DFT results

Compound	Space group	Theory	Band gap by HSE06 [eV]
tetragonal OsO₂Cl	P4/mmm	DFT-HSE06	0.00